Calculated properties

aqueous conversion of [Ba(C6H5O7)(H2O)5]⁻ (distorted dodecahedral, singlet, ligand bound by 1 alcohol OH and 2 carboxyl O, protonated at coordinated alcohol O) to [Ba(C6H5O7)(H2O)7]⁻ (capped square antiprismatic, singlet, ligand bound by 2 carboxyl O, protonated at alcohol O), balanced by liquid water; ligand, in any protonation state: citrate
functional: r2SCAN-D4/SMD//B3LYP-D4 with no outer waters
remark: not checked against measurements
standard Gibbs energy change at 25 °C: 22.5 kJ/mol

aqueous-phase B(OH)2-NHB(NH2)2, before any attack on the bond shown by the dash
functional: B3LYP-D4/C-PCM
B-N distance (bond to the leaving group): 1.423 Å

clean (010)-oriented NiSi surface (Pnma convention, b shorter than a and c), B atom (bonded to 4 H and B) of intact adsorbed B2H6, coverage 0.89 per nm²
functional: r2SCAN ΔSCF on r2SCAN+rVV10 geometries
remark: its lab check passed, but had no case like this; the thin slab distorts; the surface is metastable, as it has a lower form; at best metastable, as a reacted form is lower; a bond of the surface opens
core-level B 1s binding energy (from the Fermi level, calibrated to one measured line): 189.09 eV

perovskite PbTiO3, (001) film at -2% biaxial strain, space group P4mm, pseudocubic axes a ≤ b
functional: DFT-PBEsol
remark: not checked against measurements
lattice constant a: 3.911 Å
lattice constant b: 3.911 Å
lattice constant c: 4.112 Å
volume per formula unit: 62.90 Å³
mean bond angle at the anions that join octahedra: 168.0 degrees

a free-standing (10-10) film of 6 cation layers cut from wurtzite (P63mc) AlN, at -2% biaxial strain, bare
functional: r2SCAN+rVV10
remark: not checked against measurements
mean bond length of N bound to 3 cations (at the surface): 1.80 Å
mean Bader charge of N bound to 3 cations (at the surface): -2.33 e
mean bond length of N bound to 4 cations (at the surface): 1.86 Å
mean Bader charge of N bound to 4 cations (at the surface): -2.43 e

one ruthenium atom on free-standing monolayer 1H-MoSe2 with a vacancy of one molybdenum and all its six selenium neighbours
functional: RPBE on r2SCAN+rVV10 geometries
remark: not checked against measurements; the empty opening is metastable; a trap on the path costs more to leave; leaving the opening costs more
barrier to pass through the sheet from where it lands: 0.81 eV

amorphous Si3N4 with 4.3 NH2 and 4.3 NH per nm², reaction N-H* + Ru(EtCp)2 → N-Ru(EtCp)* + EtCpH (Ru(EtCp)2 = bis(ethylcyclopentadienyl)ruthenium) at a full inhibitor layer of 2,2,6,6-tetramethyl-3,5-heptanedione (enol) (bound by Hthd + NH2* → C11H19O2* + NH3; 1.7 per nm²), 1.16 nm² cell, gas at 10 Pa
functional: transition-state theory on r2SCAN+rVV10
remark: not checked against measurements; from a constrained structure, not a true saddle; its edge-sharing tetrahedra may be unusually reactive; one patch of a glass that a learned potential made; the final products' energy is unknown; the slab has a lower form; with estimated vibrations
log10 of the net rate per site in s⁻¹, ignoring competing reactions (150 °C): -90.5
log10 of the net rate per site in s⁻¹, ignoring competing reactions (250 °C): -73.5
log10 of the net rate per site in s⁻¹, ignoring competing reactions (350 °C): -61.9

the reaction Ti(CH3)(NH)Cl3* → Ti(CH3)Cl3* + NH* on N/Ti-terminated TiN(100)
functional: harmonic transition-state theory on RPBE//rev-vdW-DF2
remark: the barrier may be too low, as DFT didn't follow the whole path
log10 of the forward rate constant in s⁻¹ (200 °C): -9.7
log10 of the forward rate constant in s⁻¹ (300 °C): -5.9
log10 of the forward rate constant in s⁻¹ (400 °C): -3.3
log10 of the backward rate constant in s⁻¹ (300 °C, per site at unit coverages): -0.8

FeSi-type RuSi in P213, interstitial Ni
functional: DD-RSH-CAM
remark: a lower state may be missing; a further charge may be stable; this method missed its lab check
highest stable charge: 1 e

Ti(CH3CH(CH3)O)(CH3C(CH3)O) adsorbed on Si/Ti-terminated C54-TiSi2(131) (axes a < b < c)
functional: rev-vdW-DF2
net Bader charge on the adsorbate: -0.06 e
work function change on adsorption (one adsorbate per 1.11 nm²): -0.90 eV
highest harmonic wavenumber of the adsorbate: 3020 cm-1

PH3 on an otherwise clean Ni(111) surface, coverage 1.20 per nm², intact
functional: vdW-DF2
remark: the same calculation in r2SCAN+rVV10 missed its lab check; at best metastable, as a reacted form is lower in r2SCAN+rVV10
adsorption energy (negative if bound): -0.89 eV

non-crystalline In–Ga–Zn oxide with [In]:[Ga]:[Zn] = 2:1:1, O atom (neighbours Ga at 1.90 Å (which has 4 O), In at 2.11 Å (4 O), In at 2.17 Å (5 O); 2.44 Å from the defect) at an O vacancy (charge +1; the missing O was bonded to 3 In and 1 Zn; nearest metals In at 2.1 Å, Zn at 2.2 Å, In at 2.3 Å, In at 2.5 Å and Ga at 3.3 Å)
functional: DFT-r2SCAN
remark: not checked against measurements; a learned potential made the glass; it may ionize in a larger cell; this form is never the stable one in HSE06
isotropic ¹⁷O hyperfine coupling: -95.0 MHz
principal ¹⁷O hyperfine value (smallest in size): -90.0 MHz
principal ¹⁷O hyperfine value (middle in size): -91.0 MHz
principal ¹⁷O hyperfine value (largest in size): -105 MHz

product complex of the gas-phase reaction Si(CH3)2(N(CH3)2)2 + cyclo[NHSiH2NHSiH2] → Si(CH3)2(N(CH3)2)(cyclo[NSiH2NHSiH2]) + HN(CH3)2, singlet; second reactant: a molecular model of a silazane ring of two Si; surface modeled: silicon nitride
functional: ωB97X-D3(BJ)
Si-N distance (bond that the reaction breaks): 3.29 Å
Si-N Mayer bond order (bond that the reaction breaks): 0.00
H-N distance (bond that the reaction breaks): 2.63 Å
H-N Mayer bond order (bond that the reaction breaks): 0.00
Si-N distance (bond that the reaction forms): 1.71 Å
Si-N Mayer bond order (bond that the reaction forms): 1.14

diamond cubic Si in Fd-3m, Pd on Si's site, charge -1, spin 1/2, about C1 symmetry, nucleus: Si with 4 Si at 2.34 to 2.36 Å, 3.88 Å from the atom with the most spin
functional: r2SCAN on HSE06 geometries
remark: not the lowest state that a search found; the ground state is unsure; rough, as it's sensitive to the k-mesh; the isotropic part lacks core polarization
isotropic ²⁹Si hyperfine coupling a: -28.7 MHz
axial ²⁹Si hyperfine coupling b (A∥ = a + 2b): -3.46 MHz

graphite (0001), one impact of a neutral 5 eV Ar atom, incident at 60° from the normal, on a line that passes 1.62 Å from C at the top and 0.99 Å from C at the top, slab at 0 K
functional: r2SCAN molecular dynamics
remark: not checked against measurements; the total energy wasn't well conserved; the error in the total energy is over a tenth of the energy lost; one trajectory, not a mean
kinetic energy of the reflected Ar: 3.79 eV
share of its energy that the reflected Ar keeps: 75.8 %

gas-phase reaction SiMe2Cl2 + HF → SiMe2FCl + HCl
functional: transition-state theory on PBE0-D3(BJ)
remark: not checked against measurements; the barrier from the reactants' complex may be much higher
log10 of the rate per molecule in s⁻¹ under 100 Pa of the co-reactant (200 °C): -9.1
log10 of the rate per molecule in s⁻¹ under 100 Pa of the co-reactant (300 °C): -7.1
log10 of the rate per molecule in s⁻¹ under 100 Pa of the co-reactant (400 °C): -5.6

ordinary Al–O bond in the vicinity of the interface of amorphous Al2O3 on amorphous In3GaZn2O8, 0.0 Å into the amorphous Al2O3 from interface 1, total charge 0, reaction: among the atoms of Al-O + HF, a step that breaks Zn-O, Zn-O, O-H, O-Al and Al-O and forms Ga-O, Zn-O, Zn-O, Zn-O, O-H and Al-O
functional: RPBE
remark: one path at one site in one model; a more direct path may be much lower; may include a change elsewhere in the stack; not checked against measurements
energy of the transition state relative to the neutral site alone and HF in the gas: 1.03 eV

a-InGaZnO4 cooled at a rate of 3 × 10¹² K/s, O atom (bonded to 2 In, 1 Ga and 1 Zn; 3.63 Å from the defect) at interstitial H (charge -1; as a hydroxyl; nearest metals Ga at 2.4 Å, Zn at 2.6 Å, Ga at 2.6 Å, In at 2.7 Å and In at 2.9 Å)
functional: DFT-r2SCAN
remark: such values missed their lab check; a learned potential made the glass; metals trap two of the electrons, and in HSE06 such forms are almost never as stable as charge +1; includes a lasting rearrangement of the glass
quadrupole coupling C_Q of ¹⁷O: -2.73 MHz
field-gradient asymmetry η: 0.25

Ag in No. 225, γ-line for a rigid shift of 1/6[11-2] on the (111) plane, under 2% tensile biaxial strain in the plane
functional: DFT-r2SCAN
slip vector length: 1.709 Å

m-HfO2, C interstitial defect, net spin 1 μB at charge -1 and 0 μB at charge -2, in a metastable form at charge -1
functional: DFT-HSE06
remark: one charge is never the lowest (negative U); such energies were too low in their lab check
vertical emission energy if radiative (electron capture at charge -1): 1.16 eV
vertical photoionization energy (electron release from charge -2): 3.46 eV

the gas-phase reaction Co(iPr-amd)2 → CoH(iPr-amd) + CH3CH(CH3)NC(CH3)NC(CH3)CH3, iPr-amd: N,N'-diisopropylacetamidinate
functional: ωB97M(2)//PBE0-D3(BJ)
remark: not checked against measurements
reaction enthalpy at 298 K: 249.5 kJ/mol

the reaction MoOCl* → MoCl* + O* on Mo(110)
functional: harmonic transition-state theory on rev-vdW-DF2
remark: this method missed its lab check on barriers
log10 of the forward rate constant in s⁻¹ (200 °C): 7.4
log10 of the forward rate constant in s⁻¹ (300 °C): 8.3
log10 of the forward rate constant in s⁻¹ (400 °C): 9.0
log10 of the backward rate constant in s⁻¹ (300 °C, per site at unit coverages): 8.1

the aqueous equilibrium [Al(C5H7O2)(H2O)4]²⁺ + C5H7O2⁻ ⇌ [Al(C5H7O2)2(H2O)2]⁺ + 2 H2O, ligand, in any protonation state: acetylacetonate
functional: ωB97M-V/SMD//B3LYP-D4 with no outer waters
remark: this method missed its lab check; the method's mean absolute error on like measurements is 8.1 log units
log10 of the binding constant at 25 °C: 20.9
standard Gibbs energy of reaction at 25 °C: -119.5 kJ/mol

gas-phase reaction Ru(cyclo[CHCHCHCHN])(EtCp) + Si(OH)(NH2)3 → Ru(cyclo[CHCHCHCHN])(OSi(NH2)3) + EtCpH, second reactant: a molecular model of a silanol on nitride; surface modeled: silicon nitride; EtCpH: 1-ethylcyclopentadiene
functional: transition-state theory with Eckart tunneling on ωB97M-V//ωB97X-D3(BJ)
remark: not checked against measurements; another of the model's groups binds in the highest saddle, which may lie too low; part of the path wasn't followed, so the barrier may be higher
log10 of the rate constant in cm³ molecule⁻¹ s⁻¹ (100 °C, high-pressure limit): -40.8
log10 of the rate constant in cm³ molecule⁻¹ s⁻¹ (200 °C, high-pressure limit): -35.8
log10 of the rate constant in cm³ molecule⁻¹ s⁻¹ (300 °C, high-pressure limit): -32.5
log10 of the rate constant in cm³ molecule⁻¹ s⁻¹ (400 °C, high-pressure limit): -30.2